{"formula": "LaTiGe", "sg": "P4/nmm", "xc": "PBEsol", "average volume per atom [Å^3/atom]": 22.3}
{"formula": "Nb8NiPt3", "sg": "C2/m", "xc": "optPBE-vdW", "average DOS within approximately ±0.4 eV of the Fermi level [states/eV per atom]": 0.825, "ΔH_mix relative to Nb2Pt (Fmmm) and Nb2Ni (Fmmm) [meV/atom]": -4.018}
{"formula": "WCo2Al(110) surface", "sg": "P4/mmm", "case": "9.6-Å-thick slab", "xc": "LDA", "average DOS within approximately ±0.2 eV of the Fermi level [states/eV per atom]": 0.808}
{"formula": "Ca3Cu4Si2", "sg": "C2/m", "case": "neutral V_{Ca} (13-fold site), 27-atom cell, chemical potentials of the pure elements", "xc": "r²SCAN+rVV10", "ΔEf [eV]": 2.65}
{"formula": "Co2PdSi2(100) surface", "sg": "P4/mbm", "case": "13.2-Å-thick slab", "xc": "r²SCAN", "remark": "doubtful: the cells may be in different spin or electronic states, so their differences needn't come from the stated change", "surface energy γ [J/m2]": 2.35}
{"formula": "CaWF6", "sg": "Fm-3m", "xc": "PBEsol", "average volume per atom [Å^3/atom]": 18.4}
{"formula": "ScNiZn4", "sg": "Pmma", "case": "Mn_{Sc}, substitution level 1/4", "xc": "WC", "remark": "doubtful: it includes the strain energy of another functional's geometry", "substitutional energy [eV]": 2.38}
{"formula": "rhombohedral arsenic tritelluride", "case": "nanosheet, 1-layer slab", "xc": "MVS", "mh* (harmonic average over directions) [m_0]": 0.379}